Calculated properties

HSE06 run on C₃₂H₂₆O₆ (space group P-1) finished: theoretical least direct gap = 3.01 eV, theoretical band gap with spin-orbit coupling = 2.99 eV
HSE06 run on AgWCl₆ (space group P-1) finished: theoretical least direct gap = 0.86 eV
HSE06 run on ZnWF₆ (space group R-3) finished: theoretical least direct gap = 2.14 eV
HSE06 run on Na4Zr2TiO4(CO3)4 (space group C2/c) finished: theoretical least direct gap = 5.13 eV, theoretical band gap with spin-orbit coupling = 5.02 eV
HSE06 run on C₁₆H₁₂O₃ (space group P2₁) finished: theoretical least direct gap = 2.48 eV, theoretical band gap with spin-orbit coupling = 2.48 eV
r2SCAN+rVV10 run on C18H14Cl2N2O2 (space group P-1) finished: theoretical least direct gap = 3.44 eV
HSE06 run on KInS₂ (space group R-3m) finished: theoretical least direct gap = 3.11 eV, theoretical band gap with spin-orbit coupling = 2.92 eV
HSE06 run on SeS (space group C2) finished: theoretical least direct gap = 2.47 eV, theoretical band gap with spin-orbit coupling = 2.18 eV
HSE06 run on Na3CrSiO4(CO3) (space group P21/m) finished: theoretical least direct gap = 4.98 eV
HSE06 run on TlMnF₄·H₂O (space group C2/c) finished: theoretical least direct gap = 3.58 eV, theoretical band gap with spin-orbit coupling = 3.52 eV
HSE06 run on Rb₃PmTb₂Te₆ (space group C2/m) (remark: 4f levels left out) finished: theoretical least direct gap = 2.54 eV, theoretical band gap with spin-orbit coupling = 1.62 eV, theoretical least direct gap with spin-orbit coupling = 2.43 eV
HSE06 run on ScPaS₄ (space group C2/m) finished: theoretical least direct gap = 2.38 eV, theoretical band gap with spin-orbit coupling = 2.27 eV, theoretical least direct gap with spin-orbit coupling = 2.34 eV